Calculated properties

| Formula | Symmetry | experiment | Method | Refractive index anisotropy (Δn) | RI |
|---|---|---|---|---|---|
| SnAl₂Te | I4̄2d | - | HSEsol, of the electrons alone, at long wavelengths | 0.038 | 3.314 |
| Zn₆K₂O₇ | P4₂/mnm | - | r²SCANh, of the electrons alone, at long wavelengths | 0.016 | 1.900 |
| ordered Bi₂Te₂.₅S₀.₅ | Cm | - | r²SCAN, of the electrons alone, at long wavelengths | 1.078 | 4.595 |
| potassium thioantimonate (K₃SbS₄) | I4̄3m | - | r²SCAN, of the electrons alone, at long wavelengths | 0.000 | 1.949 |
| ZrGeO4 | I41/a | - | r²SCAN, of the electrons alone, at long wavelengths | 0.059 | 2.131 |
| fresnoite-type VBa₂Si₂O₈ | - | - | HSE06, on the structure from r²SCAN+U, of the electrons alone, at long wavelengths | 0.014 | 1.740 |
| TlAgSe₂O₈ | C2/m | - | HSE06, of the electrons alone, at long wavelengths | 0.094 | 1.790 |
| AsClF₂ | Ama2 | - | HSEsol, of the electrons alone, at long wavelengths | 0.141 | 1.461 |
| benitoite-type BaSi₄O₉ | - | - | r²SCAN, of the electrons alone, at long wavelengths | 0.025 | 1.660 |
| CuBSeS | Cc | - | r²SCANh, of the electrons alone, at long wavelengths | 0.101 | 2.767 |
| CdZnTe2 | I-42d | - | HSEsol, of the electrons alone, at long wavelengths | 0.016 | 2.711 |
| scandium disilicate (Sc₂Si₂O₇) | P2₁/c | Sc2Si2O7 (thortveitite, C2/m): refractive index 1.809 (single crystal, at 589 nm, greatest principal value) | r²SCAN, of the electrons alone, at long wavelengths | 0.061 | 1.835 |
| LiNbO3-type ZnSnO3 | R3c | - | r²SCANh, of the electrons alone, at long wavelengths | 0.033 | 2.015 |
| Al₂SiSe | I4̄2d | - | r²SCANh, of the electrons alone, at long wavelengths | 0.049 | 2.919 |
| alpha-SrSiO3 | C2/c | refractive index 1.599 (at 589 nm, least principal value) | HSE06, of the electrons alone, at long wavelengths | 0.035 | 1.598 |
| V₄MgCu₃O₁₄ | P1 | - | HSE06, on the structure from r²SCAN+U, of the electrons alone, at long wavelengths | 0.144 | 1.963 |
| WMn₃O₆ | R3̄ | - | HSE06, on the structure from r²SCAN+U, of the electrons alone, at long wavelengths | 0.021 | 2.180 |
| K2NiF4-type barium orthoplumbate | - | - | B3LYP, of the electrons alone, at long wavelengths | 0.032 | 2.089 |
| ordered Mg₀.₇₅Cd₀.₂₅S | Pmn2₁ | - | r²SCAN, of the electrons alone, at long wavelengths | 0.022 | 2.027 |
| Cd2SnGeP4 | I-4 | - | HSEsol, of the electrons alone, at long wavelengths | 0.024 | 3.147 |
| BiErO₃ | R3c | - | r²SCANh, of the electrons alone, at long wavelengths | 0.028 | 2.139 |
| Cu4HfTe4 | I-42m | - | r²SCAN, of the electrons alone, at long wavelengths | 0.029 | 3.102 |
| wakefieldite (yttrium orthovanadate) | - | size of the birefringence 0.2225 (single crystal, at 633 nm, 298 K), refractive index 2.1 (tetragonal, single crystal, average index) | r²SCAN, of the electrons alone, at long wavelengths | 0.189 | 1.991 |
| ordered Ga₀.₅Al₀.₅P | P4̄m2 | - | B3LYP, of the electrons alone, at long wavelengths | 0.006 | 2.842 |
| Tl2Pt3SnS6 | P-3m1 | - | r²SCAN, of the electrons alone, at long wavelengths | 0.254 | 3.075 |
| AgSbSiO₅ | Pnna | - | r²SCAN0, of the electrons alone, at long wavelengths | 0.028 | 1.726 |
| B2 calcium oxide | - | CaO (Fm-3m): refractive index 1.83 (at 589.3 nm, 293 K) | PBE0, of the electrons alone, at long wavelengths | 0.000 | 1.958 |
| SrScO₄B | Pnma | - | r²SCAN, of the electrons alone, at long wavelengths | 0.028 | 1.820 |
| cubic lead magnesium tungstate | - | - | r²SCAN, of the electrons alone, at long wavelengths | 0.000 | 2.437 |
| Zn2HfO4 | P4122 | - | B3LYP, of the electrons alone, at long wavelengths | 0.003 | 1.969 |
| tetragonal gadolinium molybdate | - | Gd2Mo3O12 (orthorhombic, Pba2): refractive index 1.8637 (single crystal, at 1064.2 nm, greatest principal value) | HSE06, on the structure from r²SCAN, of the electrons alone, at long wavelengths | 0.046 | 1.770 |
| silver bismuth tungstate (AgBiW₂O₈) | C2/m | - | r²SCANh, of the electrons alone, at long wavelengths | 0.090 | 2.210 |